| formula | symmetry | system | measured | theory | remark | result |
|---|---|---|---|---|---|---|
| ZrReS4 | - | 2D sheet | - | r²SCAN | - | density of electronic states g(E) within roughly 0.2 eV on either side of the Fermi level 0.226 states/eV per atom |
| Mn3Sn | Fm-3m | -1.5% uniaxial strain along [001] | unstrained Mn3Sn (phase not stated): ordered moment = 3 μB (for Mn, approximate, non-collinear 120 degree order) | r2SCAN+rVV10 | not the ground state | density of electronic states g(E) within roughly 0.2 eV on either side of the Fermi level 0.776 states/eV per atom; ⟨vF⟩ 3.816 10⁵ m/s; near-EF spin polarization -53.78 %; largest atomic spin magnetic moment 3.921 μB |
| BaCuSi | P63/mmc | - | - | GGA-PBEsol | - | cell volume per atom 24.2 Å3/atom |
| HfNb3Si2C6 | P3m1 | - | - | rMS-RPBEl | - | density of electronic states g(E) within roughly 0.4 eV on either side of the Fermi level 0.374 states/eV per atom |
| Nb11Ta | Cmmm | at 6 GPa | - | OFR2 | - | density of electronic states g(E) within roughly 0.4 eV on either side of the Fermi level 1.389 states/eV per atom |
| MnFe2Ni2Ir7 | Cmm2 | - | - | HSE | doubtful | cell volume per atom 13.6 Å3/atom |
| SrYF5 | Immm | - | - | PET-MAD-S 1.6 (machine-learned potential) | without LO-TO splitting | top zone-centre optical mode 505 1/cm |
| ordered ScAs0.5Sb0.5 | R-3m | - | - | HSE | - | density of electronic states g(E) within roughly 0.2 eV on either side of the Fermi level 0.117 states/eV per atom |